Within DFT-r2SCAN, cubic Sc₆Au₂ON (space group #225) is found to have a states at the Fermi level of 0.91 per eV per atom.

Within DFT-r2SCAN, hexagonal Mg₂Ni₃Rh (space group #194) is found to have a permittivity at 633 nm (ε1) of -5.7 and a permittivity at 633 nm (ε2) of 22.

Within DFT-r2SCAN, rhombohedral Co₃Zn₂Ge₂ (space group #166) is found to have an elastic constant (C11) of 283 GPa, an elastic constant (C12) of 131 GPa, an elastic constant (C13) of 80.2 GPa, an elastic constant (C33) of 234 GPa, an elastic constant (C44) of 60.0 GPa and an elastic constant (C14) of 7.5 GPa.

V2Ru2Ge (space group R-3m) was studied in DFT-r2SCAN, where its nearest neighbours (Ru–Ge) equals 2.56 Å and its nearest neighbours (V–Ru) equals 2.56 Å.

Cs5InCl6 (space group C2/m) was studied in r2SCAN with spin–orbit coupling, where its valence spin splitting equals 0.00 meV, its valence spin splitting coefficient α equals 0.00 eV Å, its conduction spin splitting equals 0.00 meV and its conduction spin splitting coefficient α equals 0.00 eV Å.

Within DFT-r2SCAN, monoclinic ZnTiAs₂O₆ (space group #8) is found to have an elastic constant (C46) of 9.2 GPa.

C15H30O4 (space group P1) was studied in r2SCAN+rVV10, where its bulk over shear modulus equals 2.51, its longitudinal sound speed equals 4.28 km/s, its transverse sound speed equals 2.18 km/s, its mean sound speed equals 2.45 km/s, its Debye temperature equals 376 K and its minimum lattice thermal conductivity equals 1.3 W/(m K).

Within r2SCAN+rVV10, monoclinic C₁₅H₁₆FeO₂ (space group #4) is found to have a volume of 8.7 Å³/atom.

Within DFT-r2SCAN, tetragonal ErFe₄Al₉Si₆ (space group #137) is found to have an electrons per atom (filled shells, Si 3p) of 2.8 and a band centre from the Fermi level (filled shells, Si 3p) of -4.54 eV.

Within DFT-r2SCAN, orthorhombic La₃Ru₄Si₁₂ (space group #64) is found to have a volume of 17.0 Å³/atom.

Within DFT-r2SCAN, tetragonal CaPd₂Zn₂ (space group #139) is found to have a shear modulus of 28.0 GPa, a Young's modulus of 76.1 GPa, a Poisson ratio of 0.36, a density of 6.89 g/cm³, a hydrostatic bulk modulus of 86.5 GPa and a universal anisotropy index of 0.12.

ZrRhSi3 (space group Cmmm) was studied in DFT-r2SCAN, where its reflectance (450 nm) equals 48 %, its reflectance (550 nm) equals 51 %, its reflectance (633 nm) equals 49 % and its reflectance (650 nm) equals 49 %.

Ba6As2PN (space group P21/c) was studied in DFT-HSE06, where its calculated least direct gap equals 1.24 eV and its calculated band gap with spin-orbit coupling equals 1.23 eV.

trigonal BaLaPuO₆ (space group #163) was studied in DFT-r2SCAN, where its effective density of valence states at 300 K equals 4.1e+20 per cm³, its distance to the next valence band of its spin equals 0.05 eV and its distance to the valence top of the other spin equals 0.02 eV.

RbHoCdBr6 (space group P-31c) was studied in r2SCAN+rVV10, where its hole mass (in the ab plane) equals 4.8 m_e and its hole mass (along c) equals 27 m_e.

Ba3Zn4Ga2 (space group C2/m) was studied in DFT-r2SCAN, where its nearest neighbours (Zn–Ga) equals 2.54 Å, its nearest neighbours (Ba–Ga) equals 3.55 Å and its nearest neighbours (Ba–Zn) equals 3.57 Å.

Within r2SCAN+rVV10, orthorhombic CrSbS₃ (space group #62) is found to have an electron density of states mass of 1.7 m_e, an effective density of conduction states at 300 K of 5.6e+19 per cm³, a distance to the next conduction band of its spin of 0.00 eV, a distance to the conduction bottom of the other spin of 0.05 eV, a hole mass of 0.83 m_e and a hole density of states mass of 0.57 m_e.

Ti4Rh5Cu (space group P4/mmm) was studied in DFT-r2SCAN, where its absorption of a small sphere in water (400 to 700 nm) equals 8.8 μm²/μm³ and its absorption of a small sphere in water (700 to 1350 nm) equals 5.2 μm²/μm³.

monoclinic Ba₂RhIn (space group #8) was studied in r2SCAN+rVV10, where its field gradient Vzz (Rh) equals -8.41 ×10²¹ V/m², its field gradient's asymmetry (Rh) equals 1, its field gradient Vzz (In) equals 17.6 ×10²¹ V/m², its field gradient's asymmetry (In) equals 0.82, its quadrupole coupling size (In) equals 329 MHz and its highest NQR line (In) equals 51.7 MHz.

Within r2SCAN+rVV10, triclinic C₂₀H₂₂N₄O₆ (space group #2) is found to have a distance to the next valence band of 0.03 eV.

Ag6Mo10O33 (space group P-1) was studied in DFT-r2SCAN, where its bulk modulus equals 63 GPa.

Within r2SCAN+rVV10, tin-119 Mössbauer spectra of orthorhombic Rb₂InSnBr₅ (space group #36) is found to have an isomer shift against CaSnO3 or SnO2 (Sn) of 4.21 mm/s, a quadrupole splitting (Sn) of 0.28 mm/s, a field gradient Vzz (Sn) of -3.03 ×10²¹ V/m² and a field gradient's asymmetry (Sn) of 0.90.

Within DFT-r2SCAN, trigonal Li₃CmBi₂ (space group #164) is found to have a mean Bader basin volume (Li) of 4.0 Å³, a mean Bader basin volume (Cm) of 24.2 Å³ and a mean Bader basin volume (Bi) of 52.0 Å³.

Within r2SCAN+rVV10, rhombohedral Ra₂BiAt (space group #166) is found to have an energy of formation of -1.38 eV/atom.